Crystal, Symmetry, Case, Method, Remark, Result
double perovskite strontium aluminum tantalate, -, -, r2SCAN, -, energy released on CO2 uptake 1.36 eV per molecule; relative mass taken up as CO2 in the first step 13.8 %
Ra2YBiO6, "Fm-3m, #225", species: CO2, r2SCAN+rVV10, -, energy released on CO2 uptake 1.68 eV per molecule; relative mass taken up as CO2 in the first step 10.4 %
NaSr3IrO6, "R-3c, #167", -, r2SCAN, -, energy released on CO2 uptake 2.00 eV per molecule; relative mass taken up as CO2 in the first step 17.2 %
Ba2MnNbO6, "I4/mmm, #139", -, r2SCAN, the crystal is unstable, energy released on CO2 uptake 1.62 eV per molecule
Ba2CrNbO6, Fm-3m, -, r2SCAN, -, energy released on CO2 uptake 1.43 eV per molecule; relative mass taken up as CO2 in the first step 6.4 %
Ba2YbReO6, "Fm-3m, #225", -, r2SCAN, -, energy released on CO2 uptake 1.67 eV per molecule; relative mass taken up as CO2 in the first step 10.7 %
double perovskite LiBa2ReO6, "Fm-3m, #225", -, r2SCAN, -, energy released on CO2 uptake 1.40 eV per molecule; relative mass taken up as CO2 in the first step 15.6 %
strontium magnesium tungstate, "C2/m, #12", -, r2SCAN, -, energy released on CO2 uptake 1.53 eV per molecule; relative mass taken up as CO2 in the first step 9.2 %
Ba2CaOsO6, "Fm-3m, #225", -, r2SCAN, -, energy released on CO2 uptake 1.39 eV per molecule; relative mass taken up as CO2 in the first step 14.6 %
double perovskite barium lutetium tantalate, -, -, r2SCAN, -, energy released on CO2 uptake 1.50 eV per molecule; relative mass taken up as CO2 in the first step 12.1 %